Mo7CS16 (Cm) / hybrid DFT (HSE06) / calculated E_gap 0.60 eV
TiMo2AlC2 (P63/mmc) / DFT (r2SCAN) / surface formation energy of the most favourable termination of the easiest face at the C-rich extreme 2.01 J m⁻² / WF of the most easily formed facet in its most stable termination at the carbon-rich chemical potential limit 4.10 eV
BaCu4As2 (R-3m), (11-20) surface / DFT (r2SCAN) / specific surface energy 0.69 J m⁻²
LaNi2In (Pmma) / DFT (r2SCAN) / average vacancy-set energy 1.03 eV
Fe11Si5 (I4/mmm) / DFT (r2SCAN) / ρ_calc 7.38 g/cm^3 / energy relative to competing phases 62 meV atom⁻¹ / cohesive energy 4.84 eV atom⁻¹ / N(EF) 0.50 per eV per atom
AlB2-type NbB2 / DFT (r2SCAN) / incompressibility 297 GPa
Tb3NS3 (Pnma) / hybrid DFT (HSE06) (remark: 4f levels left out) / calculated E_gap 2.26 eV
palmierite-type Ba3Nb2O8 (R-3m) / DFT (r2SCAN) / shear modulus μ 28 GPa / E 73 GPa
CaRh6Si3Sb (P-6m2) / DFT (r2SCAN) / incompressibility 189 GPa
Li2Mn(CO3)2 (Fdd2), ion: Cu, by: interstitial, directions: 1 / a learned potential (on structures that it relaxed and DFT didn't) / MLFF-predicted migration energy Em of Cu_i along the easiest route 0.441 eV
PtSnTe(1 0 0) surface (P213) / DFT (r2SCAN) / specific surface energy 0.77 J m⁻²
Cr4Al13Si4 (F-43m) / DFT (r2SCAN) / maximum local moment m_max 0.55 μ_B / saturation magnetic polarisation Js 0.08 T / abs(P(EF)) 24 % / energy change from FM to the most stable non-FM ordering 25 meV per magnetic atom